Crystal	Symmetry	Theory	ML-potential formation energy E_form [eV atom⁻¹]	Energy in excess of the mixture or the other attempt from a machine-learned interatomic potential [meV per atom]	MLIP pressure at the DFT cell [GPa]
CaNb2N2	R-3m	the learned potential PET-MAD (at r2SCAN's structures)	-1.143	22	-0.4